DFT results

hexagonal close-packed Ag, -0.5% (0001) biaxial strain | PBE (remark: doubtful) | energy relative to the unstrained cell: 0.545 meV/atom
TiH₂ [No. 139], fixed ZrH₂ cell | PBE | density of states within about 0.2 eV of the Fermi level: 0.426 states/eV per atom | mean Fermi velocity: 2.223 10⁵ m/s